Simulation summary

Crystal; Space group; Method; Result
rhombohedral InGaO3; R-3, No. 148; r2SCAN; "average linear CTE at 1000 K 8.8 10⁻⁶/K; average linear CTE at 1300 K 8.9 10⁻⁶/K"
LaCu7O12; Im-3; r2SCAN; "average linear CTE at 100 K 2.5 10⁻⁶/K; average linear CTE at 200 K 6.0 10⁻⁶/K; average linear CTE at 300 K 7.9 10⁻⁶/K; average linear CTE at 400 K 8.9 10⁻⁶/K; average linear CTE at 500 K 9.5 10⁻⁶/K; average linear CTE at 700 K 10.0 10⁻⁶/K"
rhombohedral ZnAlPSe; R3m, No. 160; r2SCAN; "average linear CTE at 1000 K 6.8 10⁻⁶/K; average linear CTE at 1300 K 6.9 10⁻⁶/K"
famatinite Cu3SbS4; -; r2SCAN; "average linear CTE at 100 K 5.4 10⁻⁶/K; average linear CTE at 200 K 10.2 10⁻⁶/K; average linear CTE at 300 K 11.7 10⁻⁶/K; average linear CTE at 400 K 12.4 10⁻⁶/K; average linear CTE at 500 K 12.7 10⁻⁶/K; average linear CTE at 700 K 13.2 10⁻⁶/K"